Relaxed structures from a DFT study of interstitial O near the interface of monoclinic ZrO2(001) on amorphous SiO2

They can include metastable forms and reference structures, such as a clean host or a free molecule. Learned potentials proposed many of the starting structures, and made any amorphous part.

A periodic cell (O179Si39Zr50, charge +2), relaxed in r2SCAN:
268
Lattice="11.5549 0 0 0.1303 11.6515 0 0 0 26.6745" pbc="T T T"
O 0.578 4.114 0.041
O 10.616 1.843 0.104
O 2.942 8.703 0.074
O 8.059 8.919 0.099
O 3.506 11.419 0.073
O 1.219 6.804 0.21
O 6.244 4.195 0.343
O 2.835 2.3 0.511
O 9.761 5.337 0.53
O 0.634 9.376 0.477
O 7.532 0.259 0.633
O 5.558 7.101 0.638
Zr 5.761 11.466 0.652
Zr 3.648 6.825 0.92
Zr 10.125 9.057 0.953
Zr 0.828 2.257 1.223
Zr 7.87 4.508 1.255
Zr 9.225 0.774 1.392
Zr 4.793 3.202 1.403
Zr 2.453 10.176 1.528
Zr 0.175 5.63 1.572
Zr 6.9 8.042 1.636
O 1.243 0.32 1.79
O 3.719 4.953 1.8
O 8.407 2.683 1.851
O 5.925 9.789 1.905
O 10.776 7.418 2.048
O 5.541 1.453 2.406
O 10.266 10.772 2.425
O 7.829 6.216 2.474
O 0.938 3.809 2.555
O 3.309 8.422 2.575
O 10.937 1.751 2.765
O 8.72 8.726 2.754
O 3.903 11.029 2.801
O 6.391 4.03 2.873
O 1.715 6.297 2.864
O 3.57 2.852 3.243
O 10.403 5.14 3.231
O 8.206 0.502 3.311
O 1.268 9.806 3.274
O 5.844 7.553 3.396
Zr 0.288 0.018 3.671
Zr 7.236 2.288 3.721
Zr 2.678 4.639 3.728
Zr 9.592 7.001 3.735
Zr 4.827 9.34 3.757
Zr 4.051 1.032 4.039
Zr 1.765 7.988 4.131
Zr 8.932 10.373 4.079
Zr 10.96 3.381 4.16
Zr 6.388 5.731 4.184
O 6.76 10.153 4.394
O 1.994 0.781 4.459
O 8.95 3.033 4.569
O 4.39 5.379 4.569
O 11.329 7.567 4.643
O 5.949 1.291 5.107
O 1.315 3.651 5.135
O 8.276 5.999 5.149
O 10.704 10.651 5.084
O 3.623 8.293 5.19
O 11.267 1.477 5.391
O 6.681 3.803 5.446
O 6.38 9.127 5.377
O 4.433 10.835 5.375
O 2.108 6.096 5.474
O 9.078 8.484 5.456
O 3.643 2.096 5.93
O 1.37 9.074 5.945
O 8.378 11.361 5.948
O 10.582 4.454 5.983
O 6.015 6.701 6.107
Zr 1.627 1.751 6.325
Zr 8.557 4.117 6.39
Zr 3.974 6.388 6.431
Zr 10.979 8.657 6.423
Zr 6.37 11.061 6.39
Zr 9.992 0.42 6.738
Zr 5.366 2.773 6.747
Zr 3.137 9.743 6.75
Zr 0.79 5.084 6.805
Zr 7.739 7.503 6.855
O 2.185 11.543 7.114
O 9.072 2.258 7.217
O 4.452 4.582 7.244
O 11.473 6.897 7.331
O 6.248 1.056 7.743
O 7.144 9.424 7.736
O 10.942 10.369 7.698
O 1.665 3.387 7.768
O 8.607 5.766 7.808
O 4.059 8.047 7.829
O 0.113 1.278 8.015
O 4.829 10.572 7.969
O 7.1 3.651 8.06
O 2.493 5.964 8.122
O 9.507 8.219 8.161
O 1.998 9.347 8.549
O 8.838 0.043 8.594
O 4.276 2.434 8.583
O 11.196 4.702 8.666
O 6.605 7.056 8.717
Zr 1.096 11.185 8.939
Zr 7.99 1.889 8.954
Zr 5.626 8.851 9.023
Zr 3.349 4.238 9.054
Zr 10.346 6.532 9.141
Zr 4.701 0.613 9.329
Zr 0.17 2.898 9.422
Zr 9.448 9.9 9.396
Zr 7.122 5.254 9.47
Zr 2.484 7.61 9.52
O 2.73 0.202 9.762
O 9.726 2.385 9.989
O 5.14 4.852 10.001
O 0.543 7.141 10.04
O 11.266 10.202 10.242
O 6.624 0.82 10.345
O 7.492 9.12 10.287
O 2.02 3.178 10.378
O 8.996 5.431 10.484
O 4.412 7.793 10.504
O 0.467 0.956 10.616
O 7.42 3.294 10.589
O 5.218 10.33 10.574
O 2.867 5.62 10.727
O 9.798 7.917 10.882
O 4.359 1.655 11.134
O 2.11 8.974 11.19
O 8.968 11.024 11.219
O 11.324 3.914 11.318
Zr 2.321 1.193 11.626
O 6.748 6.108 11.621
Zr 9.302 3.622 11.659
O 7.38 8.768 11.718
Zr 7.016 10.822 11.689
Zr 4.726 5.957 11.758
Zr 0.128 8.328 11.843
Zr 10.659 0.007 11.908
Zr 6.142 2.345 11.865
Zr 3.871 9.526 11.989
Zr 1.571 4.618 12.112
Zr 8.569 6.934 12.342
O 3.147 11.254 12.466
O 4.992 3.865 12.673
O 1.49 6.949 12.652
O 11.021 9.945 12.764
O 9.669 1.695 12.93
O 2.539 2.894 12.937
O 7.222 0.803 12.976
O 7.674 3.187 13.137
O 9.415 5.059 13.137
O 4.013 7.796 13.13
O 0.71 0.628 13.178
O 5.594 10.583 13.215
O 10.604 7.135 13.315
O 3.29 5.464 13.391
O 4.737 1.553 13.717
Si 3.974 3.05 13.688
O 0.46 4.807 13.713
Si 2.718 6.956 13.707
Si 8.275 1.817 13.777
Si 10.688 5.635 14.026
O 8.073 7.343 14.225
O 1.575 9.895 14.308
Si 5.053 0.026 14.365
Si 0.866 11.392 14.528
O 10.912 11.189 15.124
O 3.822 3.501 15.179
O 2.249 7.489 15.163
O 3.992 10.992 15.167
O 8.184 1.765 15.388
O 6.162 0.281 15.487
O 10.457 5.379 15.595
Si 1.566 8.896 15.617
O 9.016 9.354 15.591
O 1.613 0.43 15.713
Si 8.29 7.896 15.747
O 11.564 8.79 16.017
Si 10.425 9.96 16.088
Si 6.872 1.437 16.358
O 6.841 8.001 16.427
Si 2.945 11.198 16.375
O 5.957 2.776 16.529
Si 4.558 3.621 16.606
O 4.73 5.207 16.836
O 2.399 9.706 16.76
O 9.138 7.048 16.864
Si 10.322 5.965 17.103
O 3.471 0.349 17.594
O 3.492 3.014 17.64
O 0.153 6.664 17.559
O 10.301 10.513 17.578
O 4.638 7.783 17.664
O 7.187 0.812 17.807
Si 6.144 8.398 17.826
Si 4.209 6.242 17.984
O 6.368 9.988 17.956
O 2.623 6.141 18.184
O 10.052 4.838 18.269
Si 3.075 1.685 18.447
O 1.497 1.623 18.74
Si 1.182 6.505 18.8
Si 7.051 11.185 18.811
O 6.721 7.73 19.201
Si 10.109 10.752 19.159
O 4.993 5.748 19.307
O 8.506 10.819 19.442
O 10.753 0.457 19.555
O 1.283 7.878 19.626
Si 10.789 4.479 19.714
O 3.98 1.723 19.762
O 0.614 5.331 19.755
Si 0.367 1.513 19.905
O 11.169 2.935 19.954
O 10.806 9.543 19.986
O 5.959 11.472 19.966
Si 6.194 6.483 20.095
O 7.426 5.484 20.351
Si 0.705 9.064 20.535
O 1.794 10.278 20.502
Si 4.82 0.793 20.771
O 9.851 4.882 20.97
O 1.159 1.056 21.272
O 5.543 6.876 21.54
O 3.66 0.017 21.636
O 5.833 1.742 21.586
Si 8.376 5.028 21.58
Si 2.18 11.378 21.647
O 5.295 4.25 22.058
O 0.557 8.593 22.085
O 7.802 3.601 22.166
Si 6.296 3.029 22.421
Si 5.108 5.758 22.63
O 8.352 6.197 22.731
O 1.703 10.726 23.082
O 3.607 5.859 23.166
Si 0.77 9.42 23.458
O 6.061 5.915 23.934
O 6.127 2.515 23.963
Si 7.483 6.642 24.038
O 10.894 9.865 24.053
O 7.262 8.22 24.296
O 10.26 0.683 24.394
O 1.75 4.677 24.395
O 11.351 2.992 24.47
O 3.597 1.448 24.645
Si 3.26 5.174 24.597
O 1.386 8.47 24.624
O 8.396 10.503 24.559
O 10.834 5.521 24.808
Si 9.928 10.85 24.865
Si 4.874 2.45 24.957
O 4.197 3.91 25.012
Si 0.367 4.371 25.1
Si 11.22 1.614 25.255
Si 7.401 9.472 25.325
O 8.25 6.056 25.354
O 1.171 1.081 25.722
O 3.466 6.22 25.767
Si 9.795 6.228 25.818
O 6.057 10.246 25.763
Si 2.807 1.101 26.019
O 10.25 7.739 26.074
Si 1.441 8.277 26.221
O 5.299 1.847 26.429
O 10.08 10.851 26.494

A periodic cell (O179Si39Zr50, charge +1, net moment 1 μB), relaxed in r2SCAN:
268
Lattice="11.5549 0 0 0.1303 11.6515 0 0 0 26.6745" pbc="T T T"
O 0.563 4.119 0.045
O 10.605 1.856 0.094
O 2.915 8.707 0.089
O 8.036 8.92 0.109
O 3.49 11.415 0.063
O 1.196 6.805 0.2
O 6.218 4.194 0.308
O 2.809 2.292 0.5
O 9.759 5.35 0.545
O 0.612 9.385 0.487
O 7.514 0.287 0.587
Zr 5.747 11.489 0.652
O 5.506 7.065 0.78
Zr 3.574 6.825 0.978
Zr 10.103 9.081 0.974
Zr 0.811 2.25 1.23
Zr 7.839 4.529 1.227
Zr 9.203 0.789 1.376
Zr 4.776 3.213 1.381
Zr 2.445 10.181 1.543
Zr 0.162 5.629 1.58
Zr 6.893 8.051 1.671
O 1.217 0.315 1.788
O 8.393 2.719 1.82
O 3.672 4.928 1.778
O 5.941 9.816 1.905
O 10.763 7.422 2.033
O 5.519 1.471 2.376
O 10.213 10.788 2.408
O 7.821 6.212 2.481
O 0.931 3.812 2.555
O 3.333 8.444 2.59
O 8.712 8.727 2.743
O 10.918 1.755 2.758
O 6.363 4.047 2.842
O 1.744 6.324 2.828
O 3.912 11.055 2.779
O 3.554 2.868 3.239
O 10.421 5.153 3.246
O 8.176 0.55 3.252
O 1.258 9.809 3.274
O 5.944 7.641 3.516
Zr 7.212 2.311 3.693
Zr 2.661 4.652 3.729
Zr 9.602 7.025 3.727
Zr 0.352 11.648 3.675
Zr 4.899 9.435 3.77
Zr 3.999 1.063 4.026
Zr 1.808 8.008 4.143
Zr 8.75 10.405 4.09
Zr 10.96 3.379 4.163
Zr 6.384 5.735 4.177
O 1.96 0.777 4.439
O 8.946 3.014 4.546
O 4.386 5.412 4.524
O 6.734 10.115 4.499
O 11.343 7.589 4.609
O 5.902 1.32 5.068
O 1.316 3.661 5.128
O 10.624 10.623 5.065
O 8.309 5.935 5.152
O 3.691 8.316 5.203
O 11.254 1.462 5.38
O 6.674 3.792 5.423
O 9.042 8.418 5.442
O 4.417 10.82 5.373
O 2.112 6.115 5.458
O 3.62 2.083 5.929
O 1.383 9.059 5.941
O 8.355 11.5 5.892
O 10.585 4.411 5.994
O 6.039 6.662 6.088
Zr 1.61 1.735 6.331
Zr 6.341 11.157 6.296
Zr 8.563 4.024 6.388
Zr 3.976 6.409 6.426
Zr 10.967 8.669 6.394
Zr 9.989 0.401 6.737
Zr 5.345 2.794 6.752
Zr 0.785 5.09 6.814
Zr 7.86 7.257 6.804
Zr 3.152 9.734 6.783
O 6.623 9.046 7.012
O 2.167 11.53 7.099
O 9.077 2.242 7.225
O 4.431 4.591 7.218
O 11.43 6.898 7.304
O 6.231 1.103 7.715
O 10.939 10.346 7.676
O 1.656 3.381 7.759
O 8.668 5.641 7.832
O 4.046 8.014 7.845
O 7.325 10.014 7.875
O 0.109 1.276 8.01
O 4.797 10.582 7.985
O 7.078 3.64 8.056
O 2.472 5.957 8.104
O 9.432 8.193 8.13
O 1.991 9.344 8.545
O 8.891 0.076 8.603
O 4.264 2.444 8.586
O 11.231 4.723 8.684
O 6.726 7.072 8.72
Zr 1.078 11.177 8.942
Zr 7.97 1.878 8.976
Zr 3.336 4.238 9.049
Zr 5.695 8.849 9.039
Zr 10.341 6.541 9.162
Zr 4.708 0.598 9.325
Zr 0.156 2.9 9.426
Zr 9.384 9.888 9.411
Zr 7.137 5.236 9.499
Zr 2.508 7.611 9.505
O 2.714 0.208 9.749
O 9.713 2.42 9.976
O 5.138 4.902 9.956
O 0.548 7.142 10.012
O 7.486 9.262 10.175
O 11.264 10.186 10.235
O 6.622 0.806 10.333
O 2.015 3.189 10.373
O 9.004 5.425 10.509
O 4.452 7.816 10.465
O 0.455 0.961 10.613
O 7.397 3.291 10.605
O 5.203 10.328 10.582
O 2.868 5.633 10.719
O 9.794 7.914 10.864
O 4.341 1.638 11.129
O 2.114 8.95 11.172
O 8.982 11.065 11.199
O 11.326 3.901 11.335
Zr 2.312 1.198 11.615
O 6.749 6.14 11.608
Zr 9.288 3.62 11.682
Zr 4.739 5.946 11.743
Zr 7.06 10.631 11.715
Zr 0.119 8.32 11.815
Zr 6.152 2.237 11.866
Zr 10.79 11.638 11.896
Zr 3.864 9.539 11.974
Zr 1.56 4.623 12.11
Zr 8.543 6.973 12.405
O 7.537 8.779 12.402
O 3.095 11.247 12.452
O 5.011 3.863 12.607
O 1.485 6.936 12.643
O 11.033 9.924 12.761
O 9.679 1.674 12.926
O 2.547 2.902 12.934
O 7.24 0.72 12.987
O 7.656 3.124 13.139
O 4.012 7.783 13.093
O 0.691 0.627 13.2
O 9.427 5.001 13.176
O 5.529 10.595 13.201
O 10.596 7.112 13.302
O 3.301 5.452 13.379
Si 3.999 3.084 13.647
O 4.762 1.576 13.697
O 0.475 4.811 13.733
Si 2.724 6.946 13.682
Si 8.278 1.756 13.763
Si 10.685 5.619 14.037
Si 5.04 0.043 14.348
O 1.572 9.887 14.317
O 8.132 7.106 14.382
Si 0.836 11.372 14.533
O 3.886 3.53 15.147
O 2.272 7.477 15.147
O 10.88 11.133 15.12
O 3.949 11.066 15.153
O 8.198 1.719 15.382
O 6.138 0.271 15.493
O 10.475 5.394 15.621
Si 1.584 8.877 15.611
O 9.029 9.251 15.617
O 1.544 0.398 15.759
Si 8.316 7.793 15.833
O 11.589 8.752 16.037
Si 10.425 9.9 16.089
Si 6.884 1.415 16.345
Si 2.918 11.196 16.377
O 5.984 2.764 16.538
O 6.861 7.943 16.494
Si 4.587 3.611 16.589
O 2.43 9.68 16.751
O 4.756 5.19 16.868
O 9.159 7.007 17
Si 10.356 5.927 17.145
O 3.438 0.324 17.616
O 3.5 2.988 17.596
O 0.195 6.616 17.595
O 10.3 10.471 17.577
O 4.645 7.766 17.709
O 7.205 0.793 17.797
Si 6.151 8.386 17.865
Si 4.236 6.218 18.018
O 6.375 9.977 17.963
O 2.656 6.098 18.243
O 10.095 4.787 18.305
Si 3.076 1.685 18.437
O 1.5 1.661 18.752
Si 1.21 6.469 18.843
Si 7.067 11.178 18.808
Si 10.122 10.732 19.152
O 5.032 5.732 19.338
O 6.72 7.754 19.26
O 8.521 10.811 19.447
O 10.776 0.438 19.533
O 3.992 1.729 19.747
O 1.301 7.851 19.655
Si 10.808 4.456 19.761
O 0.637 5.303 19.807
Si 0.376 1.5 19.914
O 11.164 2.909 20.019
O 10.824 9.531 19.989
O 5.976 11.477 19.962
Si 6.21 6.491 20.135
O 7.453 5.507 20.39
Si 0.72 9.049 20.543
O 1.816 10.257 20.505
Si 4.832 0.799 20.756
O 9.865 4.876 21.01
O 1.171 1.031 21.272
O 3.677 0.016 21.623
O 5.84 1.754 21.57
Si 8.39 5.032 21.619
O 5.547 6.881 21.574
Si 2.2 11.361 21.646
O 5.282 4.257 22.058
O 0.56 8.591 22.095
O 7.794 3.608 22.189
Si 6.284 3.036 22.423
Si 5.101 5.757 22.653
O 8.365 6.192 22.777
O 1.726 10.716 23.082
O 3.604 5.878 23.188
Si 0.77 9.427 23.463
O 6.094 2.516 23.956
O 6.062 5.888 23.954
O 10.893 9.895 24.033
Si 7.473 6.634 24.073
O 7.235 8.21 24.318
O 10.23 0.7 24.39
O 1.728 4.733 24.411
O 11.366 2.997 24.464
O 8.386 10.485 24.55
O 3.564 1.45 24.632
Si 3.246 5.205 24.625
O 1.371 8.48 24.634
O 10.799 5.516 24.814
Si 4.838 2.454 24.948
Si 9.913 10.858 24.857
O 4.161 3.913 25.009
Si 0.351 4.383 25.109
Si 11.208 1.619 25.249
Si 7.384 9.473 25.337
O 8.227 6.056 25.4
O 1.149 1.06 25.707
O 3.48 6.24 25.793
Si 9.785 6.244 25.837
O 6.04 10.251 25.761
Si 2.783 1.093 26.012
O 10.232 7.759 26.066
Si 1.415 8.287 26.233
O 5.268 1.848 26.411
O 10.065 10.857 26.481

A periodic cell (O179Si39Zr50, charge -2), relaxed in r2SCAN:
268
Lattice="11.5549 0 0 0.1303 11.6515 0 0 0 26.6745" pbc="T T T"
O 10.677 1.83 0.083
O 0.589 4.111 0.051
O 2.951 8.681 0.124
O 8.057 8.9 0.094
O 3.542 11.389 0.072
O 1.205 6.799 0.182
O 6.237 4.183 0.282
O 2.84 2.275 0.468
O 9.796 5.348 0.528
O 0.644 9.389 0.491
O 7.546 0.203 0.689
Zr 5.759 11.448 0.761
O 5.5 6.989 0.856
Zr 10.133 9.08 0.979
Zr 3.562 6.801 1.067
Zr 7.861 4.525 1.206
Zr 0.862 2.245 1.251
Zr 9.248 0.809 1.385
Zr 4.825 3.192 1.402
Zr 0.183 5.633 1.599
Zr 2.529 10.16 1.604
Zr 6.913 8.015 1.668
O 1.289 0.319 1.784
O 8.441 2.725 1.75
O 3.676 4.868 1.759
O 5.906 9.722 1.873
O 10.786 7.428 2.008
O 5.575 1.438 2.371
O 7.868 6.192 2.441
O 10.255 10.778 2.366
O 0.962 3.81 2.556
O 3.39 8.42 2.635
O 10.968 1.758 2.743
O 8.733 8.734 2.711
O 6.392 4.02 2.814
O 1.803 6.319 2.792
O 3.994 11.03 2.793
O 10.473 5.183 3.241
O 8.37 0.661 3.299
O 3.605 2.836 3.252
O 1.295 9.807 3.264
O 6.066 7.625 3.56
Zr 0.271 0.01 3.678
Zr 7.249 2.31 3.73
Zr 2.693 4.619 3.74
Zr 9.596 7.043 3.744
Zr 5.035 9.366 3.93
Zr 4.071 1.009 4.067
Zr 8.804 10.43 4.05
Zr 10.974 3.393 4.175
Zr 6.425 5.686 4.197
Zr 1.828 8.001 4.161
O 6.773 10.441 4.244
O 1.992 0.762 4.447
O 8.966 3.113 4.508
O 4.394 5.444 4.466
O 11.342 7.606 4.6
O 10.678 10.679 5.02
O 5.939 1.359 5.066
O 1.342 3.659 5.128
O 8.322 6.021 5.1
O 3.652 8.281 5.21
O 11.282 1.505 5.364
O 6.703 3.788 5.396
O 2.124 6.103 5.436
O 9.043 8.541 5.396
O 4.413 10.857 5.404
O 3.636 2.064 5.937
O 1.395 9.075 5.933
O 8.403 11.432 5.91
O 10.602 4.453 5.975
O 6.092 8.903 6.012
O 6.058 6.391 6.149
Zr 1.638 1.727 6.341
Zr 6.447 10.925 6.34
Zr 8.557 4.174 6.39
Zr 4.012 6.4 6.434
Zr 10.964 8.692 6.399
Zr 10 0.458 6.713
Zr 5.379 2.739 6.734
Zr 0.806 5.107 6.805
Zr 7.581 7.69 6.766
Zr 3.184 9.721 6.785
O 2.196 11.536 7.118
O 9.059 2.317 7.181
O 4.36 4.525 7.167
O 11.467 6.91 7.277
O 10.975 10.411 7.588
O 6.238 1.046 7.706
O 1.66 3.381 7.758
O 8.598 5.755 7.789
O 7.41 9.675 7.844
O 4.018 8.005 7.859
O 0.113 1.296 7.996
O 7.054 3.674 8.015
O 4.849 10.546 8.024
O 2.473 5.951 8.093
O 9.51 8.228 8.106
O 1.972 9.347 8.526
O 8.899 0.14 8.561
O 4.291 2.438 8.592
O 11.209 4.727 8.645
O 6.647 7.158 8.659
Zr 7.947 1.908 8.936
Zr 1.028 11.155 8.928
Zr 3.339 4.232 9.022
Zr 10.296 6.561 9.108
Zr 5.731 8.94 9.088
Zr 4.714 0.597 9.332
Zr 9.133 9.912 9.325
Zr 0.132 2.919 9.402
Zr 7.154 5.292 9.379
Zr 2.489 7.618 9.482
O 2.702 0.18 9.77
O 5.139 4.987 9.903
O 9.694 2.432 9.969
O 0.517 7.158 9.978
O 11.15 10.202 10.158
O 6.601 0.861 10.3
O 7.409 9.241 10.258
O 1.995 3.189 10.36
O 8.973 5.375 10.382
O 4.397 7.836 10.49
O 0.436 0.969 10.586
O 7.347 3.341 10.563
O 5.185 10.349 10.649
O 2.84 5.628 10.687
O 9.741 7.854 10.894
O 4.308 1.648 11.131
O 2.043 9.009 11.137
O 8.905 11.091 11.166
O 11.309 3.939 11.309
Zr 2.28 1.217 11.587
Zr 9.24 3.694 11.625
Zr 4.742 6.004 11.677
O 6.735 6.306 11.654
Zr 6.144 2.224 11.816
Zr 11.6 8.333 11.755
Zr 10.729 11.638 11.802
Zr 7.097 10.479 11.873
Zr 3.776 9.598 11.957
Zr 1.534 4.649 12.071
O 5.003 3.892 12.54
O 3.037 11.302 12.507
O 1.451 6.965 12.586
Zr 8.455 7.16 12.558
O 11.018 9.956 12.718
O 9.653 1.671 12.892
O 2.528 2.935 12.929
O 7.772 8.96 12.871
O 7.2 0.72 12.996
O 7.639 3.138 13.098
O 9.439 5.038 13.131
O 3.949 7.879 13.114
O 0.603 0.631 13.194
O 5.447 10.603 13.248
O 3.298 5.504 13.33
O 10.571 7.189 13.387
Si 3.999 3.136 13.59
Si 2.684 6.979 13.63
O 4.753 1.628 13.695
Si 8.258 1.765 13.711
O 0.471 4.873 13.724
Si 10.661 5.658 14.024
Si 4.983 0.092 14.336
O 1.51 9.873 14.307
Si 0.727 11.34 14.49
O 8.158 6.902 14.572
O 3.935 3.619 15.094
O 2.217 7.455 15.122
O 10.781 11.059 15.103
O 3.864 11.201 15.165
O 8.171 1.74 15.345
O 6.079 0.292 15.505
O 10.464 5.372 15.624
Si 1.551 8.857 15.586
O 1.392 0.351 15.776
O 8.992 9.157 15.761
Si 8.314 7.678 15.95
O 11.576 8.724 16.081
Si 10.394 9.85 16.115
Si 6.872 1.43 16.306
Si 2.813 11.208 16.361
O 5.981 2.781 16.553
Si 4.586 3.628 16.552
O 6.857 7.847 16.616
O 2.421 9.659 16.715
O 4.757 5.192 16.918
O 9.164 6.926 17.144
Si 10.371 5.856 17.155
O 3.47 2.967 17.515
O 3.298 0.301 17.649
O 0.216 6.543 17.601
O 10.335 10.473 17.597
O 7.228 0.803 17.761
O 4.619 7.782 17.775
Si 6.131 8.396 17.924
O 6.378 9.988 17.959
Si 4.239 6.221 18.059
O 10.141 4.701 18.319
O 2.665 6.075 18.303
Si 3.037 1.707 18.411
O 1.471 1.769 18.783
Si 7.08 11.202 18.774
Si 1.207 6.446 18.862
Si 10.133 10.743 19.16
O 5.039 5.752 19.383
O 6.672 7.827 19.358
O 8.526 10.832 19.438
O 10.784 0.453 19.545
O 1.269 7.848 19.643
O 3.989 1.76 19.701
Si 10.813 4.444 19.8
Si 0.373 1.517 19.949
O 0.642 5.293 19.851
O 5.991 11.524 19.927
O 10.823 9.556 20.031
O 11.144 2.906 20.137
Si 6.194 6.528 20.193
O 7.449 5.551 20.411
O 1.83 10.249 20.491
Si 0.725 9.049 20.552
Si 4.837 0.838 20.715
O 9.857 4.915 21.018
O 1.189 1.017 21.279
O 5.831 1.8 21.535
O 3.697 0.028 21.576
Si 8.385 5.064 21.637
O 5.534 6.901 21.632
Si 2.226 11.35 21.634
O 5.281 4.28 22.081
O 0.608 8.577 22.1
O 7.791 3.631 22.185
Si 6.282 3.054 22.433
Si 5.104 5.768 22.711
O 8.368 6.223 22.788
O 1.778 10.697 23.067
O 3.613 5.901 23.242
Si 0.811 9.419 23.474
O 6.117 2.498 23.947
O 6.091 5.88 23.985
O 10.923 9.898 23.99
Si 7.488 6.657 24.102
O 7.225 8.228 24.322
O 10.271 0.692 24.371
O 1.749 4.728 24.421
O 11.421 2.972 24.464
O 8.418 10.474 24.526
O 3.615 1.415 24.633
O 1.419 8.497 24.649
Si 3.263 5.196 24.678
O 10.812 5.487 24.799
Si 9.944 10.85 24.843
Si 4.872 2.431 24.971
O 4.187 3.889 24.973
Si 0.374 4.367 25.124
Si 11.27 1.585 25.245
O 8.26 6.068 25.403
Si 7.4 9.496 25.353
O 1.203 0.991 25.65
O 3.507 6.211 25.849
Si 9.827 6.25 25.834
O 6.071 10.287 25.766
Si 2.824 1.053 26.014
O 10.266 7.767 26.022
Si 1.45 8.291 26.26
O 5.315 1.833 26.42
O 10.102 10.846 26.451
